- PtNi3 [C2/c], (001) surface, 7.3 Å film: RPBE total magnetic moment per atom 0.6 μ_B/atom
- SOD-magnesium oxide, (0 0 1) slab, 6.6 Å film: GGA-PBE electron affinity χ 3.8 eV [expt.: MgO (Fm-3m): electron affinity 1 eV]
- hexagonal close-packed nickel, (0001) slab, 4.0 Å film: GGA-PBEsol electronic DOS in a window of about ±0.2 eV centered on the Fermi energy 1.895 states/eV per atom, DOS spin polarization near EF -81.40 %, largest local magnetic moment (spin contribution) 0.742 μ_B
- SnGeCr4Si2Se12, sheet: GGA-PBE largest local magnetic moment (spin contribution) 2.868 μ_B, alloy formation energy referenced to the corresponding GeCr2SiSe6 and SnCr2SiSe6 sheets 1.067 meV per atom
- CaHfNP [R3m]: PET-OMat-S (machine-learned potential) Hill shear modulus 67.22 GPa, Hill Young's modulus EH 168.2 GPa, elastic stiffness constant C11 185.0 GPa, elastic stiffness constant C12 72.66 GPa, elastic stiffness constant C13 71.32 GPa, elastic stiffness constant C33 212.8 GPa
- MnCoSi [Pnma], (0 1 0) slab, 7.1 Å film: r²SCAN total magnetic moment per atom 1.4 μ_B/atom
- ordered Ta0.5Nb0.5N [P-6m2], (11-20) slab, 4.4 Å film: GGA-PBE (remark: doubtful: it includes the strain energy of another functional's geometry) γ_surf 2.5 J/m²
- Te2GeO6 [P2_1/c]: HSE calculated band gap Eg 5.1 eV
- Ga2AlNAs2 [I-4m2]: GGA-PBEsol volume per atom 18 Å³ per atom
- nickel disilicide [Fm-3m], (1 1 1) slab, 12.4 Å film: GGA-PBEsol work function φ 4.6 eV [expt.: NiSi2 (Fm-3m): work function 5.03 eV]
- Hf2TiCN2 [I4/mmm], (1 1 0) slab, 8.9 Å film: r²SCAN+SOC (remark: doubtful: it includes the strain energy of another functional's geometry) γ_surf 1.7 J/m²
- ordered Sr0.5Ca0.5TiO3 [I-42m], neutral O vacancy (V(O)) (site 2 of 2), 40-atom cell: GGA-PBEsol mean radial displacement of the defect's first coordination shell (positive outward) 0.105 Å, maximum host-atom displacement Δr_max 0.121 Å
- SnSSe [P2_1/m], ultrathin sheet, 1 layer: LDA E_vac − E_VBM 6.4 eV
- InGaSbAs [R3m], (11-20) surface, 8.8 Å film: RPBE E_vac − E_VBM 4.7 eV
- epsilon-iron monosilicide, (0 0 1) slab, 11.2 Å film: GGA-PBE (remark: doubtful) γ_surf 2.4 J/m²
- corundum (alumina), vanadium-for-Al substitution, 1 in 16: GGA-PBE substitution energy 2.6 eV
- BaSrTi2O6 [P4mm]: r²SCAN E_f -3.4 eV atom⁻¹
- orthorhombic barium chloride [Pnma], (0 0 1) slab, 18.7 Å film: PBE+D3 E_vac − E_VBM 6.6 eV
- In2AlGaO6 [R3]: MACE-MPA-0 (machine-learned potential) bulk modulus B0 168 GPa
- 4H-Cu [P63/mmc], (0001) surface, 18.7 Å film: EAM (force field) γ_surf 1.2 J/m² [expt.: Cu (fcc, Fm-3m): mean surface energy 1.75 J/m²]
- B20 nickel monosilicide [P2_13], (0 0 1) slab, 8.9 Å film: GGA-PBEsol γ_surf 1.1 J/m²
- Hf2Ti2NbN5 [Cm], neutral Ti vacancy (V(Ti)) (site 2 of 2), 30-atom cell: GGA-PBEsol electronic DOS in a window of about ±0.4 eV centered on the Fermi energy 0.328 states/eV per atom
- manganese sulfide [R-3m], neutral C interstitial (C(i)), 28-atom cell, Mn-rich: PET-OMat-S (machine-learned potential) E_form 2.9 eV
- K2Au3 [Immm]: r²SCAN+D4 electronic DOS in a window of about ±0.2 eV centered on the Fermi energy 0.197 states/eV per atom
- Au3Cu [Pm-3m], Zn substituting for Cu, 1 in 8: GGA-PBEsol electronic DOS in a window of about ±0.4 eV centered on the Fermi energy 0.298 states/eV per atom
- calcite-type indium borate, neutral In vacancy (V(In)), 40-atom cell, from the pure elements: r²SCAN E_form 10.6 eV
- In3AlP2As2 [R3m], Ge substituting for P (next to 1 Al and 3 In), 12.5% Ge: r²SCAN (remark: doubtful: the moment doesn't fit the electron count, so bands are partly filled on this k-mesh) net μ_spin per cell 0.556 μ_B, largest local magnetic moment (spin contribution) 0.080 μ_B
- W4SSe7 [P3m1], Ta substituting for W (site 3 of 4), 1 in 12: PBE+D3(BJ) substitution energy -0.9 eV
- chalcopyrite CuGaSe2 [I-42d], Ge substituting for Ga, 1 in 8: GGA-PBE unit-cell edge length a 5.695 Å, lattice parameter c 11.32 Å, average distance from the dopant site to its 4 nearest neighbors 2.582 Å, relative variation of the volume per atom 1.062 %
- β-tin silicon, (0 0 1) slab, 4.6 Å film: LDA work function φ 4.0 eV [expt.: Si (Fd-3m): work function 4.8 eV (single crystal, (001) face, clean 2x1 reconstructed surface, doping below 1e18 cm-3, photoemission yield spectroscopy)]
- HfZrCN [P4/mmm], neutral Hf vacancy, 32-atom cell: GGA-PBEsol mean radial displacement of the defect's first coordination shell (positive outward) 0.117 Å, maximum host-atom displacement Δr_max 0.121 Å
- Sb2Se2Te [R-3m], ultrathin sheet, 2 layers: SevenNet-l3i5+D3(BJ) (machine-learned potential) energy of cleavage 0.4 J/m²